Crystal  Symmetry  Case  Theory  Remark  Result  measured
Nb2AlW12  I4/m, no. 87  -  r2SCAN  -  volumetric mass density 16.68 g/cm³; mean NN distance 2.730 Å; lattice parameter a 7.119 Å; c-axis lattice parameter 9.500 Å; mean separation ⟨d⟩ between aluminum and its 14 closest neighbors 2.931 Å; mean separation ⟨d⟩ between niobium and its 14 closest neighbors 2.946 Å  -
Mg2CoSn (0001) surface  P63/mmc, no. 194  8.6 Å film  SevenNet-0 (machine-learned potential)  -  E_surf 0.74 J m-2  -
Sr2Cu  I4/mcm, no. 140  -  HSEsol  -  electronic density of states near the Fermi level (within about 0.2 eV) 0.689 states/eV per atom  -
PbSn5Se2S4  C2  -  PBEsol  doubtful: the cell and its end members may not have kept one structure  energy of mixing ΔE_mix (reference states: PbSn5Se6 and PbSn5S6, both in space group C2/m) 5.767 meV atom⁻¹  -
TiZn  P4/mmm  -  HSE06  -  theoretical band gap 0.00 eV  -
Ag2GeS2Te  Imm2  (010) surface, 5.9 Å film  HISS  -  ionization potential (IP) 5.84 eV  -
Hf2Ta3Ge4  P21/c, no. 14  Sb substituting for Ge (next to 1 Ge, 4 Hf and 4 Ta), 1 in 16  r2SCAN  -  substitution energy 1.48 eV  -
Pb3SSeTe  P3m1  neutral Te vacancy (site 2 of 2), 36-atom cell  r2SCAN  -  average displacement of first-nearest-neighbor atoms away from the defect site -0.186 Å; largest displacement magnitude among host-lattice atoms 0.446 Å  -
CsTl2NbTe4 (001) surface  I-42m, no. 121  13.5 Å film  r2SCAN  -  ionization potential (IP) 5.53 eV  -
LaCuS2  Pnma  (100) surface, 21.5 Å film  r2SCAN+SOC  -  electron affinity χ 3.19 eV  -
Sr3Hg2SnGe  C2/c, no. 15  -  PET-MAD-S 1.6 (machine-learned potential)  -  E_form -0.61 eV/atom  -
Rb3NiO2  P42/mnm  (100) surface, 6.2 Å film  HSE06  doubtful  electron affinity χ 1.26 eV  -
NbTa8  I4/mmm  -  MACE-MPA-0 (machine-learned potential)  -  arithmetic mean of the Voigt and Reuss shear moduli 31.80 GPa; E_Hill 90.50 GPa; elastic stiffness coefficient c11 239.0 GPa; elastic stiffness coefficient c12 175.4 GPa; elastic stiffness coefficient c13 174.7 GPa; elastic stiffness coefficient c33 236.5 GPa  -
Y5Au4Al  P4/mmm  -  PBEsol  -  electronic density of states near the Fermi level (within about 0.2 eV) 0.590 states/eV per atom; arithmetic mean of the Voigt and Reuss shear moduli 35.40 GPa; E_Hill 93.76 GPa; elastic stiffness coefficient c11 128.3 GPa; elastic stiffness coefficient c12 71.92 GPa; elastic stiffness coefficient c13 69.77 GPa  -
α-TeO2  P41212, no. 92  H substituting for O, 1 in 16  HSE06  -  theoretical widest band gap in the vicinity of the Fermi level 1.744 eV; theoretical gap between the highest occupied and lowest unoccupied levels 1.296 eV; net μ_spin per cell 1 μ_B; max. atomic spin moment m_s 0.136 μ_B  undoped TeO2 (P41212): optical gap = 3.5 eV
IrCoCuAl (110) surface  F-43m, no. 216  8.2 Å film  vdW-DF  -  electronic density of states near the Fermi level (within about 0.2 eV) 1.058 states/eV per atom; spin polarization near E_F -59.21 %; max. atomic spin moment m_s 1.568 μ_B  -
Ta2VSi2  P4/mbm, no. 127  Hf substituting for vanadium, 1 in 6  revTPSS  -  electronic density of states near the Fermi level (within about 0.4 eV) 0.610 states/eV per atom  -
SrCa2Au3 (101) surface  P4/mmm, no. 123  3.4 Å film  HSE06  -  electronic density of states near the Fermi level (within about 0.2 eV) 0.546 states/eV per atom  -
Mn23C6  Fm-3m, no. 225  Fe substituting for Mn (3-fold site), 1 in 23  PBEsol  doubtful  lattice parameter a 10.23 Å; ⟨d⟩ from the doped site to its 3 NNs 2.025 Å; per-atom volume change ΔV/V_0 -0.241 %  -
Ti4Ga5Sn  P4/m  (110) surface, 4.5 Å film  HSE06  doubtful: it includes the strain energy of another functional's geometry  E_surf 2.01 J m-2  -
Cu3Au-type Pt3Sn  -  Al substituting for Sn, 1 in 8  HSE06  doubtful: it includes the strain energy of another functional's geometry  substitution energy -1.17 eV  -
Ruddlesden–Popper K2NiF4 (001) surface  -  19.4 Å film  r2SCAN+rVV10  not the ground state  ionization potential (IP) 4.32 eV  -
TiRuAl5  P4/mmm  neutral Ti vacancy, 28-atom cell  HISS  -  electronic density of states near the Fermi level (within about 0.4 eV) 0.280 states/eV per atom  -
Ga6Al2N5P3  Pm  C substituting for P (site 1 of 3), 1 in 6  r2SCAN  doubtful  net μ_spin per cell 0.112 μ_B; max. atomic spin moment m_s 0.071 μ_B  -